First-principles data

a Cr4Ru(100) slab (I4/m, No. 87) (slab thickness = 9.6 Å) was studied in HSE, where its average DOS within approximately ±0.2 eV of the Fermi level equals 0.651 states/eV per atom.
Ru2PdNiSiGe3 (Cm, No. 8) was studied in GGA-PBEsol, where its formation energy from the elements equals -0.42 eV/atom.
Within r²SCAN, an Y4CN(110) slab (Imma, No. 74) (slab thickness = 5.0 Å) is found to have an average DOS within approximately ±0.2 eV of the Fermi level of 0.716 states/eV per atom.
AgLiCdSiSe2S2 (P1) was studied in PET-OMAD-S+D3(BJ) (machine-learned potential), where its volume per atom equals 21.4 Å³/atom.
a Na2CrF4(010) slab (P2_1/c, No. 14) (slab thickness = 9.4 Å) was studied in SCAN+rVV10, where its VBM depth below vacuum equals 2.96 eV.
Vac_Ge× in YRhAl4Ge2 (R-3m, No. 166) (32-atom supercell, referenced to the pure elements) was studied in HSE (remark: doubtful: it includes the strain energy of another functional's geometry), where its E_form equals 2.25 eV.
A sheet of MnCoSe2 (P-4m2) (2 layers) was studied in HSE (remark: doubtful), where its VBM depth below vacuum equals 5.69 eV.
Within r²SCAN, Ti4N (Cmmm, No. 65) is found to have a volume per atom of 14.6 Å³/atom.
A neutral Ba interstitial in Ba5Sr4Ca4 (P-1) (26-atom cell) was studied in vdW-DF2 (remark: doubtful: the cells may differ in a second way, such as a distortion that only some of them made, so their differences needn't come from the stated change), where its average DOS within approximately ±0.4 eV of the Fermi level equals 1.459 states/eV per atom.
Within GGA-PBEsol, a neutral H interstitial in Ba2CuGa3Ge4 (P-4m2) (30-atom cell, from the pure elements) is found to have an E_form of 0.15 eV.
Within r²SCAN, Lu_i× in Lu4Rh7Ge6 (Im-3m, No. 229) (34-atom supercell) is found to have a largest atomic shift in the host crystal of 1.165 Å.
a SrMg2O3(100) slab (Immm, No. 71) (slab thickness = 8.3 Å) was studied in HSE, where its specific surface energy equals 1.47 J m⁻².